First-principles data

DFT (PBE) predicts that ordered Sn0.5Ge0.5O2 (#109) has a formation energy referenced to the P42/mnm phases of SnO2 and GeO2 of 42.20 meV per atom.